According to HSE06, Mg₂GeSiN₄ in I-4, tetragonal has a cell volume per atom of 11.1 Å^3/atom.